Computed values

Crystal  Symmetry  System  Method  Result  experimental value
orthorhombic gadolinium scandium oxide  -  -  DFT-r2SCAN  ρ 6.64 g/cm3; signed distance to the hull of all other phases (positive above) -6 meV per atom; cohesive energy (E_coh) 7.11 eV/atom  density = 6.638 g/cm³ (perovskite, from unit-cell volume)
monoclinic BaAlO(BO3)  P21/c, No. 14  -  DFT-r2SCAN  ρ 4.39 g/cm3; signed distance to the hull of all other phases (positive above) 54 meV per atom; cohesive energy (E_coh) 6.35 eV/atom  -
trigonal Rh5Te8  P-3m1, No. 164  -  r2SCAN+rVV10  ρ 8.49 g/cm3; signed distance to the hull of all other phases (positive above) 26 meV per atom; cohesive energy (E_coh) 4.21 eV/atom; electronic density of states at the Fermi level N(EF) 0.67 per eV per atom  -
orthorhombic CsSbTeO6  Imma, No. 74  -  DFT-r2SCAN  ρ 5.93 g/cm3; signed distance to the hull of all other phases (positive above) -85 meV per atom; cohesive energy (E_coh) 4.03 eV/atom  -
tetragonal Mg2GeSe4  I-4, No. 82  -  r2SCAN+rVV10  ρ 4.02 g/cm3; signed distance to the hull of all other phases (positive above) 66 meV per atom; cohesive energy (E_coh) 3.56 eV/atom  -
Zr4TiN5  C2/m  -  DFT-r2SCAN  ρ 6.92 g/cm3; signed distance to the hull of all other phases (positive above) 47 meV per atom; cohesive energy (E_coh) 7.03 eV/atom; electronic density of states at the Fermi level N(EF) 0.37 per eV per atom  -
HfNi3Ge2  C2/m  no spin  DFT-r2SCAN  ρ 10.11 g/cm3; cohesive energy (E_coh) 5.17 eV/atom; electronic density of states at the Fermi level N(EF) 0.515 per eV per atom  -
DyBi3O6  R-3  -  DFT-r2SCAN  ρ 8.51 g/cm3; signed distance to the hull of all other phases (positive above) 73 meV per atom  -
rhombohedral CoSnF6  R-3, No. 148  -  r2SCAN+rVV10  ρ 4.76 g/cm3; signed distance to the hull of all other phases (positive above) -65 meV per atom; cohesive energy (E_coh) 4.31 eV/atom  -
Li2SrSe2  P-3m1  -  DFT-r2SCAN  ρ 3.71 g/cm3; signed distance to the hull of all other phases (positive above) 12 meV per atom; cohesive energy (E_coh) 3.80 eV/atom  -
hexagonal Y10Ge3Bi3  P-62m, No. 189  -  r2SCAN+rVV10  ρ 6.71 g/cm3; signed distance to the hull of all other phases (positive above) 47 meV per atom; cohesive energy (E_coh) 4.84 eV/atom; electronic density of states at the Fermi level N(EF) 0.70 per eV per atom  -
tetragonal ordered ZnTe0.8Se0.2  I-4, No. 82  -  r2SCAN+rVV10  ρ 5.66 g/cm3; signed distance to the hull of all other phases (positive above) 9 meV per atom; cohesive energy (E_coh) 2.70 eV/atom  -
rhombohedral ordered Hf0.5Zr1.5N  R-3m, No. 166  -  r2SCAN+rVV10  ρ 8.35 g/cm3; signed distance to the hull of all other phases (positive above) 95 meV per atom; cohesive energy (E_coh) 7.04 eV/atom; electronic density of states at the Fermi level N(EF) 0.73 per eV per atom  -
orthorhombic Sr3Ni4Cu2P6  Immm, No. 71  -  DFT-r2SCAN  ρ 5.41 g/cm3; signed distance to the hull of all other phases (positive above) 45 meV per atom; cohesive energy (E_coh) 4.25 eV/atom; electronic density of states at the Fermi level N(EF) 0.50 per eV per atom  -
Ni5B3  Cmcm  -  DFT-r2SCAN  ρ 7.77 g/cm3; signed distance to the hull of all other phases (positive above) 88 meV per atom; cohesive energy (E_coh) 5.43 eV/atom; electronic density of states at the Fermi level N(EF) 0.45 per eV per atom  -
ScTi2TaRu4  P4/mmm  -  DFT-r2SCAN  ρ 9.92 g/cm3; signed distance to the hull of all other phases (positive above) 21 meV per atom; cohesive energy (E_coh) 6.56 eV/atom; electronic density of states at the Fermi level N(EF) 0.21 per eV per atom  -
triclinic Pd15TcSe32  P-1, No. 2  -  DFT-r2SCAN  ρ 7.03 g/cm3; signed distance to the hull of all other phases (positive above) 47 meV per atom; cohesive energy (E_coh) 3.39 eV/atom; electronic density of states at the Fermi level N(EF) 0.16 per eV per atom  -
Tl3V5O14  P31m  -  DFT-r2SCAN  ρ 5.35 g/cm3; signed distance to the hull of all other phases (positive above) -12 meV per atom; cohesive energy (E_coh) 5.38 eV/atom  -
orthorhombic ordered Mg0.25Zn0.75Te  Pmn21, No. 31  -  r2SCAN+rVV10  ρ 5.16 g/cm3; signed distance to the hull of all other phases (positive above) 17 meV per atom; cohesive energy (E_coh) 2.75 eV/atom  -
rhombohedral In2Te2Se  R-3m, No. 166  -  r2SCAN+rVV10  ρ 6.37 g/cm3; signed distance to the hull of all other phases (positive above) 75 meV per atom; cohesive energy (E_coh) 3.01 eV/atom; electronic density of states at the Fermi level N(EF) 0.23 per eV per atom  -
rhombohedral Cu4BiP10  R3m, No. 160  -  DFT-r2SCAN  ρ 4.66 g/cm3; signed distance to the hull of all other phases (positive above) 23 meV per atom; cohesive energy (E_coh) 3.58 eV/atom; electronic density of states at the Fermi level N(EF) 0.20 per eV per atom  -
La2Ni15Cu2  R-3m  -  DFT-r2SCAN  ρ 8.75 g/cm3; signed distance to the hull of all other phases (positive above) 25 meV per atom; cohesive energy (E_coh) 4.62 eV/atom; electronic density of states at the Fermi level N(EF) 1.00 per eV per atom  -
NbVW2  Immm  -  DFT-r2SCAN  ρ 13.54 g/cm3; signed distance to the hull of all other phases (positive above) 46 meV per atom; cohesive energy (E_coh) 6.79 eV/atom; electronic density of states at the Fermi level N(EF) 0.79 per eV per atom  -
monoclinic Y2Hf2N3  C2/m, No. 12  -  DFT-PBEsol  ρ 9.24 g/cm3; signed distance to the hull of all other phases (positive above) 22 meV per atom; electronic density of states at the Fermi level N(EF) 0.33 per eV per atom  -